DFT results

According to LDA, GaCo2Y2 [C2/c] has a magnetic moment per atom of 0.0 μB per atom.
At the WC level, a (10-10) slab of SnTi2 (about 8 Å thick, with Si for the outermost Sn) shows a magnetic moment per atom of 0.1 μB per atom.
At the MS-PBEl level, MnScS2 [P4/mmm] shows a magnetic moment per atom of 1.1 μB per atom.
According to PBEsol, YMn3Al4O12 [Im-3] (remark: not the ground state) has a magnetic moment per atom of 0.6 μB per atom.
According to HSE06, the (11-20) facet of Ni5Co [P-6m2] (4.9 Å film) (remark: doubtful: the run may have ended in a false, metastable or unconverged electronic or spin state) has a magnetic moment per atom of 1.1 μB per atom.
According to vdW-DF, Pt2CoFeO6 [Cmmm] has a magnetic moment per atom of 0.5 μB per atom.
At the r2SCAN+D3(BJ)-ATM level, the (10-10) facet of VMgN2 [R-3m] (6.7 Å film) shows a magnetic moment per atom of 0.2 μB per atom.
According to PBEsol+SOC, Fe3CrSb4 [P-3m1] has a magnetic moment per atom of 0.6 μB per atom.
According to HSE06, AgCr2S4 [C2/m] has a magnetic moment per atom of 0.7 μB per atom.
At the PBEsol level, a (001) slab of CoFe2 (about 12 Å thick ({110} on the underlying cubic axes), with Ru for the outermost Fe) shows a magnetic moment per atom of 1.4 μB per atom.
According to optPBE-vdW, the (001) facet of NpAs [Fm-3m] (11.4 Å film) has a magnetic moment per atom of 2.0 μB per atom.
According to BEEF-vdW, Ni2Co5RuFe2 [Cm] has a magnetic moment per atom of 1.4 μB per atom.
According to r2SCAN+rVV10, Ni3CoFe [Cm] has a magnetic moment per atom of 1.4 μB per atom.
At the PBEsol level, Mn3Ge [Fm-3m] (remark: doubtful) shows a magnetic moment per atom of 0.3 μB per atom. Measurements on Mn3Ge (D0_22, I4/mmm) find a saturation moment per atom of 0.23 μB (298 K, composition Mn3.4Ge).
At the PBEsol level, the (110) surface of FeRhAl2 [P4/mmm] (6.2 Å film) shows a magnetic moment per atom of 0.4 μB per atom.
According to HISS, a (010) film of HfCo6Zn5 (about 12 Å thick ({110} on the underlying cubic axes), with Hg for the outermost Zn) has a magnetic moment per atom of 0.8 μB per atom.